According to r2SCAN+rVV10, C6H10O (No. 19) has a distance between the nearest carbon and hydrogen atoms of 1.09 Å and a distance between the nearest carbon and oxygen atoms of 1.22 Å.

At the DFT-r2SCAN level, the Mg-Zr-Ru compound MgZr3Ru2 (No. 123) shows a distance between the nearest zirconium and ruthenium atoms of 2.82 Å and a distance between the nearest magnesium and zirconium atoms of 3.03 Å.

At the r2SCAN+rVV10 level, PtTeCl2 (P21/m) shows a distance between the nearest platinum and chlorine atoms of 2.45 Å and a distance between the nearest tellurium and chlorine atoms of 2.49 Å.

At the DFT-r2SCAN level, the Y-Ag compound Y3Ag (No. 71) shows a distance between the nearest yttrium and silver atoms of 3.03 Å.